r²SCAN run on substitutional P at the Ni site of the Si-terminated NiSi2(111)/Ti-terminated TiN(111) coincident-site heterointerface, one solute per 0.88 nm² of interface, lattice-matched at 7:12 surface cells with a 10.9° twist, mismatch strain of -2.8% and -2.8% taken up by TiN (remark: not checked against measurements; an idealized interface, with no sites tried inside the TiN) finished: minimum segregation energy over all sites, relative to a substitutional site in bulk NiSi2 (negative if bound) = -1.73 eV
r²SCAN run on As substituting for Si at the coincidence interface of Si-terminated NiSi2(111) with Ta-terminated WC-type TaN(0001), one solute atom per 0.88 nm², matched at 7:12 surface cells, rotated by 10.9°, TaN strained by -1% and -1% (remark: not checked against measurements; an idealized interface, with no sites tried inside the TaN) finished: minimum segregation energy over all sites, relative to a substitutional site in bulk NiSi2 (negative if bound) = -0.45 eV